w-aluminium nitride, magnesium–magnesium complex (Mg_Al–Mg_Al), charge +1, spin 3/2, about C1 symmetry, nucleus: N with 3 Al at 1.86 to 1.89 Å and 1 Mg at 2.01 Å, 3.18 Å from the atom with the most spin by DD-PBE0 on HSE06 geometries => isotropic ¹⁴N hyperfine coupling a 2.31 MHz, axial ¹⁴N hyperfine coupling b (A∥ = a + 2b) 3.41 MHz, quadrupole coupling eQVzz/h of ¹⁴N 1.36 MHz, net spin on the atom (in its Voronoi cell) 0.211 electrons
zinc-blende boron nitride, iron substitutional on boron (Fe_B), charge 0, spin 5/2, about Td symmetry, nucleus: N with 3 B at 1.53 Å and 1 Fe at 1.81 Å, 1.81 Å from the atom with the most spin, mean of 4 alike by HSE => isotropic ¹⁴N hyperfine coupling a 2.12 MHz, axial ¹⁴N hyperfine coupling b (A∥ = a + 2b) 1.75 MHz, quadrupole coupling eQVzz/h of ¹⁴N -1.68 MHz, field-gradient asymmetry η 0.00, net spin on the atom (in its Voronoi cell) 0.175 electrons, net s spin on the atom (in its PAW sphere) 0.005 electrons